First-principles data

bismuth oxyselenide (Bi2O2Se) [No. 139], Bi-site Ag, 1-in-10 replacement
functional: LMBJ
computed largest spacing between adjacent energy levels near the Fermi level: 1.189 eV
computed HOMO-LUMO gap: 0.357 eV

Ca2SrO3 [No. 164]
functional: MACE-MPA-0+D3(BJ) (machine-learned potential)
G_VRH: 72.70 GPa
Hill Young's modulus EH: 177.6 GPa
C11: 202.9 GPa
C12: 60.18 GPa
C13: 58.22 GPa
C33: 197.5 GPa

Mo3WC4 [No. 31], neutral Mo-site vacancy (site 3 of 3), relative to the pure elements, supercell of 32 atoms
functional: hybrid DFT (HSE06)
remark: doubtful: it includes the strain energy of another functional's geometry
formation energy E_f: 6.76 eV

Ba2Sr2P2O [I4/mmm], (100) surface, 7.2 Å film
functional: r²SCAN+D4
γ_surf: 0.97 J/m²